Simulation summary

compound	system	method	remark	ΔE_el for the reaction [eV]	Gibbs reaction energy at 200 °C, all gases at 1 bar each [eV]	Gibbs reaction energy at 300 °C, all gases at 1 bar each [eV]	Gibbs reaction energy at 400 °C, all gases at 1 bar each [eV]
reaction Co(tmeda)Cl2(g) + 2/7 O2(g) → Co(s) + 6/7 tmeda(g) + 2/7 HCN(g) + 4/7 CO(g) + 2 HCl(g)	tmeda: tetramethylethylenediamine	optB88-vdW//rev-vdW-DF2	this method missed its lab check, putting depositions too far uphill	1.10	-0.90	-1.25	-1.59
reaction W((CH3)3CN)2(N(CH3)2)2(g) + 6 (CH3)3CNH2(g) → W(s) + 12 CH3CH2CH3(g) + 5 N2(g)	-	optB88-vdW//rev-vdW-DF2	this method missed its lab check, putting depositions too far uphill	-1.51	-9.70	-11.23	-12.74
reaction NiCp2(g) + 20 H2O(g) → Ni(s) + 10 CO2(g) + 25 H2(g)	-	rev-vdW-DF2	this method missed its lab check, putting depositions too far uphill	6.92	-4.23	-5.66	-7.15
reaction Cu(P(CH3)3)Cp(g) + [Al(CH3)2Cl]2(g) → Cu(s) + AlCp(g) + Al(CH3)Cl2(g) + P(CH3)3(g) + 3 CH3(g)	-	r2SCAN+rVV10//rev-vdW-DF2	this method missed its lab check, putting depositions too far uphill	7.14	4.00	3.43	2.87
reaction 1/2 [ScI3]2(g) + 4 SiCl4(g) + 7/2 H2(g) → ScSi(s) + 3 SiCl3I(g) + 7 HCl(g)	-	RPBE//rev-vdW-DF2	this method missed its lab check, putting depositions too far uphill	6.36	4.69	4.34	4.00
the reaction 1/2 [CoCl2]2(g) + 5/2 SiH4(g) → CoSi2(s) + 1/2 SiCl4(g) + 5 H2(g)	-	rev-vdW-DF2	this method missed its lab check, putting depositions too far uphill	-4.09	-5.15	-5.34	-5.55
reaction Ir(cod)Cp(g) + 69/2 O3(g) → Ir(s) + 13 CO2(g) + 69/2 O2(g) + 17/2 H2O(g)	cod: 1,5-cyclooctadiene	optB88-vdW//rev-vdW-DF2	this method missed its lab check, putting depositions too far uphill	-119.33	-133.17	-136.18	-139.12
the reaction Ni(iPr-amd)2(g) + AlH3(N(CH3)3)(g) → NiAl(s) + 2 CH3CH(CH3)NC(CH3)NC(CH3)CH3(g) + N(CH3)3(g) + 5/2 H2(g)	iPr-amd: N,N'-diisopropylacetamidinate	r2SCAN+rVV10//rev-vdW-DF2	this method missed its lab check, putting depositions too far uphill	-0.25	-3.17	-3.69	-4.22
reaction Ti(CH3)2Cp2(g) + 18 SiH2Cl2(g) → TiSi2(s) + 16 SiCl2(g) + 12 CH4(g) + 4 HCl(g)	-	r2SCAN+rVV10//rev-vdW-DF2	this method missed its lab check, putting depositions too far uphill	16.54	8.16	6.22	4.32
HfI4(g) + 5 SiHCl3(g) → HfSi(s) + 4 SiCl3I(g) + H2(g) + 3 HCl(g)	-	rev-vdW-DF2	this method missed its lab check, putting depositions too far uphill	3.24	2.15	1.94	1.74
reaction Ti(N(CH3)2)3Cp(g) + SiH4(g) → TiSi(s) + 3 CH3NCH2(g) + 5/2 C2H4(g) + H2(g)	-	optB88-vdW//rev-vdW-DF2	this method missed its lab check, putting depositions too far uphill	4.30	0.69	-0.01	-0.71
overall reaction MoBr4 (g) + 6SiH2I2 (g) → MoSi2 (s) + SiBr4 (g) + 3SiI4 (g) + 6H2 (g)	-	RPBE//rev-vdW-DF2	this method missed its lab check, putting depositions too far uphill	-2.60	-3.43	-3.56	-3.71